Computed values

[PBE+D3(BJ)] TaS₂, 2D sheet, bilayer, parallel stacking, S above a hollow site: D(E) averaged from about 0.2 eV below to about 0.2 eV above EF = 0.734 states/eV per atom, bilayer E_bind per unit area = 0.524 J/m²
[PBE] VTeSe, 2D sheet, 2L, θ = 180°, Se atop V (remark: doubtful): D(E) averaged from about 0.2 eV below to about 0.2 eV above EF = 0.354 states/eV per atom, near-EF spin polarization = -23.75 %